Simulation summary

RPBE//rev-vdW-DF2 run on CH₃ adsorbed on (CH₃)₃CN-precovered Mo(110) with 2.9 (CH₃)₃CN per nm², 1.75 nm² cell (remark: the same calculation in rev-vdW-DF2 missed its lab check on clean surfaces) finished: ΔE_ads (negative for stable adsorption) = -1.69 eV
HISS run on 4H-SiC, Al at the C position, on the quasi-cubic site of C, net spin 1 μB at charge +2 and 2 μB at charge +1, in a metastable form at charge +1 (remark: the same atoms are lower as another defect; the spin is unsure) finished: ΔQ (+2/+1) = 4.04 amu^½ Å, largest shift in atomic position between the relaxed +2 and +1 charge states = 0.54 angstrom
DFT-HSE06 run on H_i defect in amorphous In-Nb oxide, cation ratio In:Nb = 5:1 (remark: a learned potential made the glass; not checked against measurements; leaves out levels buried in the valence band; some of its traps are shallow in r2SCAN, and may ionise in a larger cell) finished: standard deviation over sites of the occupied Kohn-Sham defect level, charge -1, hydroxyl beside two trapped electrons = 0.30 eV
DFT-r2SCAN run on zinc-blende Si₀.₅Ge₀.₅, Au at the Si position, an ordered alloy, net spin 1 μB at charge 0 and 0 μB at charge -1 (remark: the spin is unsure; such energies were too low in their lab check) finished: vertical PL energy, conduction band electron captured by the defect at q = 0 = 0.34 eV, E_opt (vertical), electron photoionization to the conduction band from charge -1 = 0.46 eV, vertical photoluminescence energy for hole capture at charge -1 = 0.31 eV, vertical photoionization energy for hole emission from charge state 0 = 0.43 eV
rev-vdW-DF2 run on β-Si3N4(0001) with 6.0 NH2 and 6.0 NH per nm², band of the rock of BH2 bonded to B and N (one mode per cell) at the reacting site after the step N-H* + B2H6 → N-B2H5* + H2, 1.5 nm² cell (remark: such values missed their lab check in r2SCAN+rVV10; the product may have lower forms) finished: harmonic frequency ω = 924 cm^-1
DFT-r2SCAN run on MgO, Niᵢ diffusion, path: the lowest for long-range travel, charge +2 (remark: a rival form or path lies close; not checked against measurements) finished: migration volume ΔV_m = ∂E_m/∂P = 0.4 Å³
HISS run on C (Fd-3m), Se on C's site, net spin 0 μB at charge 0 and 1 μB at charge -1, in a metastable form at charge 0 (remark: this method missed its lab check) finished: transition level ε(0/−) measured from the VBM = 5.84 eV, transition level ε(0/−) measured down from the CBM = 0.18 eV
DFT-HSE06 run on alpha-Al2O3 (R-3c), Ni on Al's site, charge 0, spin 1/2, about C1 symmetry, nucleus: O with 3 Al at 1.84 to 1.96 Å and 1 Ni at 2.01 Å, 2.01 Å from the atom with the most spin finished: oxygen-17 hyperfine interaction tensor eigenvalue closest to zero = -31.2 MHz, intermediate-magnitude principal value of the ¹⁷O hyperfine tensor = -31.3 MHz, ¹⁷O HFC principal value A_ii (greatest in magnitude) = -69.4 MHz, core spin-polarisation contribution to A_iso(¹⁷O) = 9.40 MHz
r2SCAN+rVV10//rev-vdW-DF2 run on Al(C2H5)3 adsorbed on Al/Ir-terminated IrAl(110) precovered with 3.9 C2H5 per nm², 1.02 nm² cell (remark: the same calculation in rev-vdW-DF2 missed its lab check on clean surfaces; an adsorbed state may be short-lived; it may split as it lands; a bond is so stretched that an adsorbate may be little more than its pieces) finished: E_ads − E_ads(clean surface), positive if weaker = 1.03 eV
DFT-HSE06 run on interstitial H near the interface of monoclinic ZrO2(001) on amorphous SiO2, 0.4 Å into the amorphous SiO2 from interface 1, bonded to 1 O at charge +1, bonded to 2 Zr at charge -1 (remark: one site in one model; a metastable level; the H stays a proton, with its electrons on the stack's own atoms; its depth differs with its charge; this method missed its lab check) finished: E_t − E_V (0/-1, m-ZrO₂) = 3.48 eV, (0/-1) charge transition level below the CBM of monoclinic ZrO₂ = 1.73 eV, (0/-1) charge transition level above the VBM of amorphous SiO₂ = 4.02 eV, E_C − E_t (0/-1, a-SiO₂) = 3.46 eV
transition-state theory on ωB97M-V//r2SCAN+rVV10 run on otherwise uncovered (110) surface of InAs, reaction AsH2C(CH3)3(g) + CH3* → AsHC(CH3)3* + CH4(g) (exchange with a surface group; the molecule's H atom bonds to the surface group's C atom, and the rest of the molecule stays on the surface) at a surface In atom, a neighbouring As bears H, 1.57 nm² cell (remark: not checked against measurements) finished: log10(k/s⁻¹) from the adsorbed state at 400 °C = 2.7, log10(k/s⁻¹) from the adsorbed state at 550 °C = 4.5, log10(k/s⁻¹) from the adsorbed state at 700 °C = 5.7
HSE06 on r2SCAN geometries run on amorphous InGaZnO4 (cooled at 3 K/ps), H atom (of a hydroxyl; nearest O at 1.022 and 1.54 Å; its O has Ga at 1.90 Å (which has 4 O), Zn at 2.03 Å (4 O), Zn at 2.15 Å (5 O)) at interstitial H (charge -1; as a hydroxyl; nearest metals Ga at 2.3 Å, Zn at 2.4 Å, Zn at 2.5 Å, Zn at 2.6 Å and In at 2.6 Å) (remark: such values missed their lab check, which had only other elements; a learned potential made the glass; it may ionize in a larger cell; metals trap two of the electrons, and in HSE06 such forms are almost never as stable as charge +1) finished: ²H C_Q = 0.142 MHz, η_Q = 0.14
r2SCAN+rVV10 run on clean AlN(000-1)-2×2 with Al adatoms, reaction Al(CH3)3(g) → Al(CH3)2* + CH3* (dissociative adsorption; Al(CH3)2 goes to the N rest atom and CH3 to the Al adatom) at an adatom and the nearest rest atom (bare Al and bare N), 1.00 nm² cell finished: ΔZPE‡ (transition state minus adsorbed state) = -0.01 eV, ΔE_ZPE of the TS with respect to the separated reactants = -0.02 eV, zero-point vibrational energy (ZPVE) correction to the adsorption energy of the reactant before it reacts = -0.01 eV
DFT-r2SCAN run on Zn_Al near the a-Al₂O₃/a-InGa₃Zn₂O₈ interface, 0.7 Å into the amorphous Al2O3 from interface 1, at a site bonded to 6 O (remark: one site in one model; shallow levels aren't counted) finished: lowest-formation-energy charge state across the whole amorphous InGa₃Zn₂O₈ band gap = -1 e
ωB97M-V//ωB97X-D3(BJ) run on gas-phase reaction Al(CH₃)₃ + CH₃SH → Al(CH₃S)(CH₃)₂ + CH₄ finished: transmission coefficient κ (Eckart tunneling, highest TS, 100 °C) = 2.3, transmission coefficient κ (Eckart tunneling, highest TS, 200 °C) = 1.7, transmission coefficient κ (Eckart tunneling, highest TS, 300 °C) = 1.4, transmission coefficient κ (Eckart tunneling, highest TS, 400 °C) = 1.3
DFT-r2SCAN run on GaN, As–Ca defect pair (As_N–Ca_Ga), charge +3, atom: Ca with 6 N at 2.21 to 2.49 Å, 4 Ga at 2.47 to 2.82 Å and 1 As at 2.62 Å, part of the defect finished: ground-state partial charge on calcium from Bader analysis = 1.35 e
LAK on r2SCAN geometries run on non-crystalline Ga₂O₃, Ga atom (bonded to 4 O at 1.78 to 1.91 Å), defect-free, quenched sample 5 (remark: such values missed their lab check; a learned potential made the glass; the sign means little, as η is near 1) finished: ⁷¹Ga NMR quadrupolar coupling parameter C_Q = 20.6 MHz
RPBE run on Σ3 (112)[11̄0] symmetric tilt CSL boundary in CsCl-type RhAl with Rh substituted by Ge, one solute atom per 0.87 nm² (remark: not checked against measurements) finished: min E_seg vs. substitutional solute in bulk RhAl (E_seg < 0: segregation favored) = -1.14 eV
optB88-vdW//rev-vdW-DF2 run on the reaction Zr(cyclo[C(CH2)CHCHCHCH])(CH3O)(MeCp)(CH3)* → Zr(CH3O)(MeCp)(CH3)* + cyclo[C(CH2)CHCHCHCH]* on Al-terminated D023-ZrAl3(110) (remark: this method puts whole depositions too far uphill) finished: reaction energy relative to isolated adsorbed species, without coadsorbate interactions = -0.23 eV
LAK on r2SCAN geometries run on amorphous indium gallium oxide with an atomic In:Ga ratio of 1:5, O atom (bonded to 3 Ga at 1.85 to 1.99 Å), defect-free, quenched sample 7 (remark: such values missed their lab check; a learned potential made the glass) finished: C_Q(¹⁷O) = 6.22 MHz
r2SCAN on HSE06 geometries run on o-HfO₂ (#29), F–Zr defect pair (F_O–Zr_Hf), charge 0, spin 1/2, on the O site with 3 Hf at a mean 2.10 Å, about C1 symmetry, nucleus: F with 1 Zr at 2.21 Å, 2 Hf at 2.24 to 2.26 Å and 1 O at 2.45 Å, part of the defect, 2.21 Å from the atom with the most spin (remark: the electron may be partly the host's own; in a test radical the isotropic part was over 25% off the all-electron value) finished: ¹⁹F isotropic hyperfine interaction A_iso = 5.76 MHz, ¹⁹F axial hyperfine parameter (A∥ − a_iso)/2 = 7.34 MHz
r2SCAN-D4//ωB97X-D3(BJ) run on gas-phase dissociative electron attachment e⁻ + TeH(OtBu) → Te(OtBu) + H⁻ (remark: not checked against measurements) finished: minimum energy thermochemically required for the reaction at 0 K = 1.85 eV
RPBE on rescaled r2SCAN geometries run on OsSi (#221), free-standing [111] nanowire (d = 0.56 nm), 10 atoms per repeat, as Os5Si5, 300 K, current along the wire (remark: not checked against measurements; partly reconstructed from the ideal cut; its moments gain little, and may vanish with more k-points) finished: ballistic conductance for a Fermi level shift of -0.2 eV = 3.10 G₀, ballistic conductance for a Fermi level shift of -0.1 eV = 2.38 G₀, ballistic conductance for a Fermi level shift of +0.1 eV = 2.20 G₀, ballistic conductance for a Fermi level shift of +0.2 eV = 2.94 G₀
rev-vdW-DF2 run on Al(N(CH3)2)2(iPr-amd) adsorbed on Al/Cu-terminated θ-CuAl2(101), iPr-amd: N,N'-diisopropylacetamidinate (remark: this method missed its lab check on binding energies) finished: harmonic Gibbs free energy of adsorption at 10 Pa and 200 °C = -0.13 eV, harmonic Gibbs free energy of adsorption at 10 Pa and 300 °C = 0.24 eV, harmonic Gibbs free energy of adsorption at 10 Pa and 400 °C = 0.61 eV
ωB97X-D3(BJ) run on gaseous Ti(CH3)3Cl finished: electric dipole moment = 2.11 D
rev-vdW-DF2 run on isolated Ti atom adsorbed on 1L-WSe₂ at +1.5% biaxial strain (remark: the same calculation in r2SCAN+rVV10 missed its lab check on metal adatoms; a closer site of lower spin may have been missed) finished: E_b of the adatom relative to the free atom (negative = bound) = -1.829 eV
HISS run on a Si dangling bond (backed by two Si and one O) with added NH2 near the interface of HfO2/SiO2 on Si(001), 0.5 Å into the Si from interface 4, the lower (001) face of Si against SiO2 (remark: one site in one model; the site was built around H, so may be tight; a lower structure may be missing; its depth differs with its charge; not checked against measurements) finished: passivation energy with atoms taken from or released to N₂ and H₂ molecules, E_F at mid-gap of Si (negative exothermic) = -3.02 eV, defect passivation energy with NH₃ as the reactant and 1/2 H₂ as the byproduct (Fermi energy at the center of the silicon bandgap, negative if exothermic) = -1.79 eV
DFT-HSE06 run on A-type La₂O₃, vanadium at the La position, net spin 1 μB at charge +1 and 2 μB at charge 0 (remark: such barriers missed their lab check, and real ones can be far lower) finished: height of the crossing point above the initial-state minimum in the configuration coordinate diagram, electron capture at q = +1 = 0.12 eV, Marcus barrier for conduction-band electron capture by the +1 charge state = 0.11 eV
r2SCAN+rVV10//rev-vdW-DF2 run on the reaction Ti(N(CH3)2)2Cl2* → Ti(N(CH3)2)2Cl* + Cl* on Al-terminated Al3Ti(110) precovered with 17.1 Al per nm², 1.4 nm² cell (remark: the same calculation in rev-vdW-DF2 missed its lab check on clean surfaces' barriers) finished: intrinsic activation energy of the surface step, from the adsorbed reactant = 0.43 eV, energy of the activated complex relative to the reactant in the gas phase = -0.36 eV, ΔE_TS relative to the clean surface (gas-phase reference for both) = 1.45 eV
r2SCAN + T-matrix and Boltzmann transport run on ZnSe, Ga at the Zn position, charge +1, no free-carrier scattering (remark: this method missed its lab check on dopants that give free carriers; the defect's scattering is probably a little low) finished: κ_L at 300 K with 1 × 10¹⁷ defects/cm³ = 18.2 W/m-K, lattice thermal conductivity (LTC) with 1 × 10^18 defects/cm^3 at T = 300 K = 18.2 W/m-K, κ_ph (T = 300 K, n_def = 1 × 10¹⁹ cm⁻³) = 18.0 W/m-K, lattice thermal conductivity at 300 K for a defect concentration of 1 × 10²⁰ cm⁻³ = 17.0 W/m-K, lattice thermal conductivity at 300 K for a defect concentration of 1 × 10²¹ cm⁻³ = 12.7 W/m-K
HISS run on a Si dangling bond (backed by three O) with B in place of the Si near the interface of SiO2 on Si0.75Ge0.25(001) strained to Si, 3.6 Å into the amorphous SiO2 from interface 2 (remark: one site in one model; shallow levels aren't counted) finished: stable charge state across the Si₀.₇₅Ge₀.₂₅ band gap = 0.00 e
RPBE//r2SCAN+rVV10 run on fluorine-terminated rutile SnO₂(110), terminal F 4.7 nm⁻², bridging F 4.7 nm⁻², etch step *SnF2 + *O + HF(g) + HF(g) → *SnF2-F + *O-H + HF(g) (HF splitting its H-F bond over SnF2 and O, with a second HF as the proton's relay), at a site with one Sn that starts bonded to O at 2.02, O at 2.02, O at 2.03, O at 2.03, F at 2.08 and F at 2.08 Å, 1.29 nm² cell (remark: not checked against measurements; sensitive to the slab's thickness) finished: reaction barrier measured from the adsorbed initial state = 1.47 eV, transition-state energy relative to the separated reactants = 1.50 eV, reverse activation energy relative to the adsorbed products = 0.03 eV, overall energy barrier (largest increase from any state to a subsequent one, including desorption) = 1.72 eV